When BaLaSbO5 in P212121 is calculated with r2SCAN, the magnetic moment is 0.0 μB/atom. We ran r2SCAN on MgFeAg2 in Pmma and found that its formation energy is 0.0 eV/atom. When Zr2IrPd5 in P4/mmm is calculated with r2SCAN, the energy given off on taking up N2 is 1.99 eV per molecule and the mass that the first step takes up as N2 is 1.0 %. We ran r2SCAN on Sc2NbO5 in P21/c and found that its theoretical band gap is 0.6 eV.